Simulation summary

compound & system & method & remark & thermochemical threshold energy at 0 K [eV] \\
\hline
gas-phase dissociative ionization e⁻ + SiPhF3 → SiPhF2 + F⁺ + 2 e⁻ & - & r²SCAN-D4//ωB97X-D3(BJ) & not checked against measurements & 24.35 \\
reaction Zr(OH)$_{3}$(g) + e⁻ → Zr(OH)$_{2}$⁻(g) + OH(g) & - & r²SCAN-D4//ωB97X-D3(BJ) & not checked against measurements & 5.17 \\
the gas-phase dissociative ionization e⁻ + BCl2(NCO) → BCl2⁺ + NCO + 2 e⁻ & - & r²SCAN-D4//ωB97X-D3(BJ) & not checked against measurements & 12.93 \\
EI fragmentation pathway SnS + e⁻ → Sn⁺ + S + 2e⁻ (gas phase) & - & PBE0-D3(BJ)//ωB97X-D3(BJ) & not checked against measurements & 11.96 \\
the gas-phase dissociative ionization e⁻ + WO2Br → WO2⁺ + Br + 2 e⁻ & - & PBE0-D3(BJ)//ωB97X-D3(BJ) & not checked against measurements & 12.98 \\
Zr(OH)$_{2}$⁺ + F + 2e⁻ channel in electron ionization of gaseous ZrF(OH)$_{2}$ & - & r²SCAN-D4//ωB97X-D3(BJ) & not checked against measurements & 13.05 \\
electron-impact ion-pair formation from gas-phase COCl$_{2}$ giving CCl$_{2}$⁺ and O⁻ & - & ωB97M-V//ωB97X-D3(BJ) & not checked against measurements & 14.87 \\
gas-phase dissociative electron attachment e⁻ + Mo(dmae) → Mo + dmae⁻ & dmae: 2-dimethylaminoethoxo & CCSD(T)//ωB97X-D3(BJ) & not checked against measurements & 1.61 \\